DFT results

At the PET-OMAD, Reuss's bound at 300 K (on a structure that the potential relaxed and DFT didn't) level, InRh5Ba3 in P-3m1, no. 164 shows a Reuss bulk modulus at 300 K by a learned potential of 113 GPa.